DFT results

* Pd5Se2 [C2/c, no. 15]: r2SCAN partial DOS of Pd 4d states at E_F per eV and Pd atom 0.44, partial DOS of Se 4p states at E_F per eV and Se atom 0.51
* KTl2MoCl6 [R-3m, no. 166]: r²SCAN+U+rVV10 magnetic moment 0.00 Bohr magnetons per atom
* Hf2TaC2 [C2/c, no. 15]: r2SCAN reflectance at 450 nm 42 %, reflectance at 550 nm 43 %, reflectance at 633 nm 46 %, reflectance at 650 nm 46 %
* VNi14Ge [P4/mmm, no. 123]: r2SCAN E_f -0.08 eV/atom
* Mg2Pd5As [Pbam]: r2SCAN Bader volume averaged over Mg sites 5.3 Å^3, Bader volume averaged over Pd sites 18.9 Å^3, Bader volume averaged over As sites 15.9 Å^3
* CaHfTaIr2 [I-4m2, no. 119]: r2SCAN (remark: metallic, and in good metals electrons carry most of the heat) bulk/shear modulus ratio 3.13, longitudinal sound velocity 4.15 km/s, shear wave velocity 1.96 km/s, average sound velocity 2.21 km/s, T_Debye 238 K, minimum lattice thermal conductivity κ_min 0.59 W/m-K
* Sr2Au4Zn3Bi [P-4m2, no. 115]: r2SCAN imaginary part of the interband dielectric function at 3 eV 5.0, imaginary part of the interband dielectric function at 5 eV 5.4
* AcAlIO6 [P312, no. 149]: r2SCAN imaginary part of the interband dielectric function at 0.5 eV 0.00, imaginary part of the interband dielectric function at 0.75 eV 0.00, imaginary part of the interband dielectric function at 1 eV 0.00, imaginary part of the interband dielectric function at 1.25 eV 0.00, imaginary part of the interband dielectric function at 1.5 eV 0.00, imaginary part of the interband dielectric function at 2 eV 0.00
* Ti8PtAg3 [P4/mmm, no. 123]: r2SCAN unscreened Drude ħω_p 3.43 eV, lowest principal unscreened plasma frequency 2.78 eV, first (lowest) plasmon energy 11.17 eV, Q_LSP (−ε′/ε″) at 633 nm 0.05, opaque-surface solar absorptance α_sol 40 %, daylight transmittance of a 10 nm film 16 %
* CaAgAu2Zn2 [P-3m1, no. 164]: r2SCAN silver 4d occupation number per atom 9.9, occupied Ag 4d band center relative to the Fermi level -4.95 eV, gold 5d occupation number per atom 9.8, occupied Au 5d band center relative to the Fermi level -4.82 eV, zinc 3d occupation number per atom 10, occupied Zn 3d band center relative to the Fermi level -7.58 eV
* C12H16INO2S [P2_1, no. 4]: r²SCAN+rVV10 density of states effective mass for electrons 3.8 m_0, 300 K effective density of conduction-band states N_C 1.9e+20 cm^-3, energy difference between the first and second conduction bands 0.15 eV, effective mass of holes 17 m_0, hole DOS mass m_dh 12 m_0, 300 K effective density of valence-band states N_V 1e+21 cm^-3
* CuPtSe4 [C2/m, no. 12]: r²SCAN+rVV10 imaginary part of the interband dielectric function at 3 eV 10, imaginary part of the interband dielectric function at 5 eV 4.7